Calculated properties

| formula | space group | theory | result |
|---|---|---|---|
| FK5La4O16Si4 | I-4, tetragonal | r2SCAN meta-GGA | elastic constant (C11) 160 GPa; elastic constant (C12) 63.2 GPa; elastic constant (C13) 57.1 GPa; elastic constant (C33) 154 GPa; elastic constant (C44) 37.2 GPa; elastic constant (C66) 32.9 GPa |
| AgCu2S4Ta | P-42m, tetragonal | r²SCAN+SOC | valence spin splitting 0.00 meV; valence spin splitting coefficient α 0.08 eV Å; conduction spin splitting 18 meV; conduction spin splitting coefficient α 0.28 eV Å |